First-principles data

Hg2STe [R3m], I substituting for Te, 1 in 7 by GGA-PBE → mean density of states in a window of roughly ±0.4 eV centred on E_F 0.095 states/eV per atom
VWN2 [#25] by revPBE → mean density of states in a window of roughly ±0.4 eV centred on E_F 0.443 states/eV per atom